adsorbate-free β-Si3N4(0001), surface N atom (bonded to 2 Si, and to Si of the adsorbate; 0.3 Å below the adsorbate-free surface's top heavy atom) beside the adsorbed product of the step SiCl3* → SiCl2* + Cl* (earlier: Si2Cl6 dissociates at its bond to SiCl3; SiCl3 = trichlorosilyl), surface concentration Γ = 0.67 nm⁻²
functional: r2SCAN ΔSCF on r2SCAN+rVV10 geometries
remark: its lab check passed, but had no case like this; the surface is metastable, as it has a lower form; the product may have lower forms
BE(N 1s) relative to E_vac of the surface prior to adsorption (single-line experimental calibration): 402.91 eV
N 1s chemical shift referenced to the substrate's own N 1s line: 0.27 eV
N 1s initial-state shift vs. the substrate line: 0.43 eV
screening component of the substrate-referenced nitrogen 1s binding-energy shift: -0.16 eV

hydroxylated (-111) surface of monoclinic HfO2 with 2.3 terminal and 2.3 bridging OH groups per nm², N atom (bonded to 2 H and C, and to Hf of the surface; donating an H bond to O) of intact adsorbed MeNH2, surface concentration Γ = 0.76 nm⁻²
functional: PBEsol ΔSCF on r2SCAN+rVV10 geometries
remark: its lab check passed, but had no case like this
BE(N 1s) relative to E_vac of the surface prior to adsorption (single-line experimental calibration): 404.69 eV